Simulation summary

Crystal; Symmetry; Case; Method; Remark; Defect formation enthalpy ΔH_f [eV]
Zr3S2Se4; P-3m1; neutral Zr vacancy (next to 6 Se), 36-atom cell, from the pure elements; r2SCAN; doubtful: it includes the strain energy of another functional's geometry; 8.0
K3Mn2Cl7; I4/mmm; neutral Cl vacancy (site 3 of 3), 24-atom cell, from the pure elements; MACE-MPA-0 (machine-learned potential); -; 2.4